When the C-terminated 3C-SiC(111) surface functionalized with ⅔ CN and ⅓ P is calculated with VASP (PBE), the E$_{graft}$ is 0.398 eV per site, the ionisation energy is 10.0 eV and the electron affinity (EA) is 8.67 eV.
When an equimolar monolayer of CH$_3$, hydrogen and iodine on the silicon (111) surface under a strain of −1.7% is calculated with DFT (PBEsol), the E$_{graft}$ is -0.158 eV per site.
When the NC-functionalized silicon face of −2.3%-strained 3C-SiC(111) is calculated with DFT (PBEsol), the E$_{graft}$ is -0.175 eV per site.
When ⅔ P + ⅓ Cl on Ge(111) at +2.5% strain is calculated with our DFT code (LDA), the E$_{graft}$ is 0.448 eV per site, the ionisation energy is 5.89 eV and the electron affinity (EA) is 5.89 eV.